crystal, space group, system, functional, remark, result
Mo3TiC2N2, #156, "point defect Si_C (next to 3 Mo and 3 Ti), 1 out of 8", HSE06 hybrid DFT, doubtful: it includes the strain energy of another functional's geometry, substitution energy 2.59 eV
Sn3Pd2RhYLa2, #38, -, r2SCAN+SOC, -, density of states within about 0.2 eV of the Fermi energy 0.408 states/eV per atom
YHOSe(110) surface, #11, 12.5 Å thick layer, HSE06 hybrid DFT, -, geometric slab thickness excluding atomic radii 11.00 angstrom; minimum distance between any two atoms 0.968 angstrom
IrLaCa2(100) surface, #62, 11.3 Å thick layer, HSEsol, -, calculated energy band gap 0.00 eV